First-principles data

Compound & System & Functional & Remark & Result \\
\hline
SiO$_{2}$(101) surface in the α-cristobalite phase with a silanol number of 4.9 OH/nm² (single silanols) & etch step (*O)TiF3 + HF(g) + H2O(g) → *OH + H2O(g) + TiF4(g) (HF breaking the last Ti-O back bond, with H2O as the proton's relay; once the site has reacted with 2 HF; Ti in place of the reacting Si atom; the site also has a dative bond to *OH), supercell cross-section 1.63 nm² & HSE06-D3(BJ)//r2SCAN+rVV10 with a ωB97M-V cluster correction & not checked against measurements & energy of co-adsorption of both molecules prior to reaction (exothermic negative) -1.13 eV; reaction energy from separated reactants to separated products 0.45 eV; energy change on forming the adsorbed products from the separated reactants -1.36 eV; total desorption energy of the two gaseous products 1.81 eV \\
Si(100)-(2×1), with one H on each dimer atom & etch step (*Si)2(*SiH)SiH + HF(g) + H2O(g) → (*Si)2(*SiH)SiF + H2(g) + H2O(g) (HF replacing H, with H2O as the proton's relay), 1.18 nm² cell & r2SCAN+rVV10 & not checked against measurements & E$_{ads}$ of both molecules together before reaction (negative if bound) -0.77 eV; reaction energy from the separated reactants to the separated products -1.02 eV; energy of the adsorbed product state with respect to the separated reactants -1.42 eV; total desorption energy of both gaseous products 0.39 eV \\
β-Si3N4(0001) with 6.0 OH and 6.0 NH per nm² & etch step (*N)2(*NH)SiF + HF(g) + HF(g) → (*N)(*NH)SiF2 + *NH + HF(g) (HF breaking the Si-N back bond (to *N), with a second HF as the proton's relay), 1.50 nm² cell & HSE06-D3(BJ)//r2SCAN+rVV10 & not checked against measurements; the surface is metastable, as it has a lower form & energy of co-adsorption of both molecules prior to reaction (exothermic negative) -0.85 eV; reaction energy from separated reactants to separated products 0.07 eV; E(separated products) − E(separated reactants) at the best site found -0.10 eV; energy change on forming the adsorbed products from the separated reactants -0.16 eV \\